Si5Ge3Sn2 in Cm was studied in PET-OMAD-S (machine-learned potential), where its arithmetic mean of the Voigt and Reuss shear moduli equals 35.98 GPa, its E_Hill equals 91.62 GPa, its VRH Poisson's ratio equals 0.273, its theoretical Vickers hardness (Hv, empirical model) equals 5.434 GPa, its longitudinal sound velocity vl (polycrystalline) equals 5.209 km s⁻¹ and its polycrystalline shear wave velocity equals 2.911 km s⁻¹. Sr2CdO3 in Immm was studied in MACE-MPA-0 (machine-learned potential), where its arithmetic mean of the Voigt and Reuss shear moduli equals 38.71 GPa, its E_Hill equals 99.77 GPa, its VRH Poisson's ratio equals 0.289, its longitudinal sound velocity vl (polycrystalline) equals 4.869 km s⁻¹, its polycrystalline shear wave velocity equals 2.654 km s⁻¹ and its elastic Debye temperature θD equals 343.4 K. Ba2As3P3 in Cm was studied in PBEsol, where its arithmetic mean of the Voigt and Reuss shear moduli equals 23.07 GPa, its E_Hill equals 58.69 GPa, its maximum zone-centre vibrational frequency of the computational cell equals 352.3 1/cm, its BaP3–BaAs3 mixing energy (C2/m endmembers as reference) equals 36.58 meV/atom, its VRH Poisson's ratio equals 0.272 and its longitudinal sound velocity vl (polycrystalline) equals 3.907 km s⁻¹. Within PET-OMat-S (machine-learned potential), SnGeSi7C3 in Cm is found to have an arithmetic mean of the Voigt and Reuss shear moduli of 59.56 GPa, an E_Hill of 150.2 GPa, a maximum zone-centre vibrational frequency of the computational cell of 737.7 1/cm, a Ge2Si7C3–Sn2Si7C3 mixing energy (Cm endmembers as reference) of 37.86 meV/atom, a VRH Poisson's ratio of 0.261 and a theoretical Vickers hardness (Hv, empirical model) of 8.994 GPa. Within MACE-MPA-0 (machine-learned potential), HfTiZr2O2 in Pm is found to have an arithmetic mean of the Voigt and Reuss shear moduli of 75.63 GPa, an E_Hill of 199.6 GPa, a HfZrO–TiZrO mixing energy (P3m1 endmembers as reference) of -2.921 meV/atom, a VRH Poisson's ratio of 0.319, a longitudinal sound velocity vl (polycrystalline) of 5.922 km s⁻¹ and a polycrystalline shear wave velocity of 3.051 km s⁻¹. Within HSE06, ScGa2CrO6 in R3 is found to have an arithmetic mean of the Voigt and Reuss shear moduli of 95.54 GPa, an E_Hill of 249.5 GPa, a C11 of 370.3 GPa, a C12 of 175.9 GPa, a C13 of 132.3 GPa and a C33 of 319.4 GPa. Ba4In2Te3Se5 in P1 was studied in PET-OMAD-S (machine-learned potential), where its arithmetic mean of the Voigt and Reuss shear moduli equals 12.78 GPa, its E_Hill equals 33.36 GPa, its maximum zone-centre vibrational frequency of the computational cell equals 219.6 1/cm, its VRH Poisson's ratio equals 0.305, its longitudinal sound velocity vl (polycrystalline) equals 2.850 km s⁻¹ and its polycrystalline shear wave velocity equals 1.510 km s⁻¹. Li2BaCaBi2 in C2/m was studied in r²SCAN, where its arithmetic mean of the Voigt and Reuss shear moduli equals 25.99 GPa, its E_Hill equals 61.47 GPa, its VRH Poisson's ratio equals 0.183, its longitudinal sound velocity vl (polycrystalline) equals 3.420 km s⁻¹, its polycrystalline shear wave velocity equals 2.131 km s⁻¹ and its elastic Debye temperature θD equals 226.3 K.